Q: What does r²SCAN give for LaNiIrAl₅ [Imm2]?
A: The e-ph-limited resistivity at 300 K, minimised over current direction is 13.09 μΩ·cm, the resistivity anisotropy ρ_max/ρ_min is 1.80, the phonon-limited resistivity at 77 K from the Ziman formula (r2SCAN) is 2.53 μΩ·cm, the r2SCAN relative temperature coefficient of the electron-phonon resistivity, d(ln ρ)/dT, at 300 K is 0.371 % per K, the Drude relaxation time at 300 K (r2SCAN) is 14.1 fs and the r2SCAN plasma frequency is 4.50 eV.

Task: estimate the GGA-PBEsol result for LiCu₂S₂ [P4̄m2].
Answer: e-ph-limited resistivity at 300 K, minimised over current direction 27.31 μΩ·cm, resistivity anisotropy ρ_max/ρ_min 8.56, ρph(77 K) from Ziman's resistivity formula 5.00 μΩ·cm, phonon-limited TCR at 300 K 0.38 % per K, Drude scattering time τ at 300 K 18.5 fs and PBEsol plasma energy 2.61 eV